Q: What does DFT-PBEsol give for PbLuMn2Te8 (P4mm, No. 99) (wavelength: 633, thickness: 10)?
A: The color coordinate b* is -9, the chroma C* is 9, the flat-surface absorptance averaged over the solar spectrum is 47 %, the visible light transmission (VLT) at 10 nm film thickness is 44 %, the width of the energy window where the principal components of Re ε differ in sign is 1.26 eV and the reflectivity difference ΔR between polarisations at λ = 633 nm is 7 points.

Q: What does r2SCAN+rVV10 give for Pt2SiS6 (P-31m, No. 162) (temperature: 300)?
A: The r2SCAN Boltzmann-transport lattice thermal conductivity κl along the best-conducting direction at room temperature is 58.99 W m⁻¹ K⁻¹, the isotopically pure average lattice thermal conductivity at room temperature (r2SCAN, BTE) is 41.11 W m⁻¹ K⁻¹, the 4ph scattering rate Γ_4ph normalised by the total rate for heat-carrying modes at room temperature (BTE with r2SCAN force constants) is 2.8 %, the mean free path above which phonons carry half of the heat at room temperature (Boltzmann transport, r²SCAN) is 154.6 nm, the κL along a at room temperature (BTE, r2SCAN) is 58.99 W m⁻¹ K⁻¹ and the r2SCAN lattice thermal conductivity κL in the b direction at room temperature from the phonon Boltzmann equation is 58.99 W m⁻¹ K⁻¹.

Q: What does DFT-HSE06 give for K2MgTiSi2 (P-4m2, No. 115)?
A: The computed band-gap energy is 0.7 eV.

Q: What does r2SCAN's bands fitted to HSE06's (with spin-orbit coupling) give for ordered CdSb0.25P0.75 (Pc, No. 7) (temperature: 600, bands: hse06, carriers: holes, doping: 19)?
A: The input bandgap (HSE06+SOC) is 0.84 eV.

Task: estimate the DFT-r2SCAN result for Ta2Nb4PtAl (Pmmm).
Answer: mean atomic volume 17 Å³ per atom

Task: estimate the r2SCAN+U result for Zn2FeWO6 (P1).
Answer: density ρ 7.11 g/cm3 and decomposition energy ΔEd (compound minus competing phases) 64 meV atom⁻¹

Task: estimate the DFT-r2SCAN result for RuOsGa2Al2 (P4mm, No. 99).
Answer: net spin moment 0.0 μB/atom

Task: estimate the DFT-r2SCAN result for LiCuSi (P63/mmc, No. 194).
Answer: compression modulus 85 GPa

Task: estimate the anisotropic Eliashberg theory in r2SCAN result for NaC6 (R-3m, No. 166) (spin-orbit: if heavy).
Answer: superconducting transition temperature from anisotropic Eliashberg theory in r2SCAN, including any correction for spin-orbit coupling 27.4 K

Q: What does DFT-r2SCAN give for BaMn2OTe2 (Imm2)?
A: The ΔEf is -1.5 eV atom⁻¹.

Q: What does DFT-r2SCAN give for Y2PaRu2 (C2/c, No. 15)?
A: The mean atomic volume is 23 Å³ per atom.

Q: What does optB86b-vdW give for BiTe2 (P-3m1)?
A: The computed band-gap energy is 0.0 eV.

When As2Se2S (amorphous) is measured, the optical gap is 1.62 eV (298 K, photon energy where absorption coefficient is about 8 cm-1, optical transmission).
Q: What does DFT-HSE06 give for As2Se2S (C2/m, No. 12)?
A: The computed Eg^dir is 1.28 eV and the computed electronic band gap Eg with SOC included is 1.09 eV.

Q: What does r2SCAN+U give for Sr3PbCu8O8 (P-1, No. 2)?
A: The computed band-gap energy is 2.3 eV.

Task: estimate the PBE0 result for fluorite-type RaF2.
Answer: ΔEf -3.9 eV atom⁻¹

Task: estimate the r2SCANh result for NaAuGa2S4 (Cm, No. 8).
Answer: net spin moment 0.0 μB/atom

Q: What does Boltzmann equation in the hybrid HSE06 give for Zn3CoS4 (P-43m, No. 215) (temperature: 300) (remark: without scattering by spins)?
A: The average κL at room temperature (HSE06, BTE) is 36.59 W m⁻¹ K⁻¹, the HSE06-BTE phonon thermal conductivity at room temperature, minimised over all directions is 36.59 W m⁻¹ K⁻¹ and the max-to-min anisotropy ratio of the phonon thermal conductivity at room temperature from HSE06 BTE calculations is 1.00.

Q: What does DFT-r2SCAN give for Ti7NbN8 (P63/mmc, No. 194)?
A: The ΔEf is -1.9 eV atom⁻¹.

As measured, HgSe (F-43m) has a band gap of 0.0 eV (zero-gap material). As measured, HgSe (tiemannite, F-43m) has a density of 8.239 g/cm³ (calculated from X-ray cell).
Q: What does HSEsol give for cinnabar-type HgSe?
A: The computed Eg^dir is 1.43 eV, the computed electronic band gap Eg with SOC included is 1.31 eV, the density ρ is 9.00 g/cm3 and the decomposition energy ΔEd (compound minus competing phases) is 36 meV atom⁻¹.

Task: estimate the r2SCAN+rVV10 result for AgBi5Te2 (R-3m, No. 166).
Answer: ΔEf -0.1 eV atom⁻¹

Q: What does DFT-r2SCAN give for HfSnO4 (P2/c, No. 13) (temperature: 300)?
A: The r2SCAN Boltzmann-transport lattice thermal conductivity κl along the best-conducting direction at room temperature is 18.73 W m⁻¹ K⁻¹, the isotopically pure average lattice thermal conductivity at room temperature (r2SCAN, BTE) is 16.07 W m⁻¹ K⁻¹, the 4ph scattering rate Γ_4ph normalised by the total rate for heat-carrying modes at room temperature (BTE with r2SCAN force constants) is 2.7 %, the mean free path above which phonons carry half of the heat at room temperature (Boltzmann transport, r²SCAN) is 77.2 nm, the κL along a at room temperature (BTE, r2SCAN) is 16.69 W m⁻¹ K⁻¹ and the r2SCAN lattice thermal conductivity κL in the b direction at room temperature from the phonon Boltzmann equation is 12.52 W m⁻¹ K⁻¹.

Q: What does DFT-r2SCAN give for a (10-17) slab of Cs2Sn2O3 (R-3m, No. 166)?
A: The E_surf is 0.4 J m⁻².

Q: What does DFT-r2SCAN give for NaTlGa2Te4 (P4/mcc)?
A: The mean atomic volume is 30 Å³ per atom.

Q: What does DFT-r2SCAN give for the (100) surface of MgBeTe2 (Pna21)?
A: The E_surf is 0.3 J m⁻².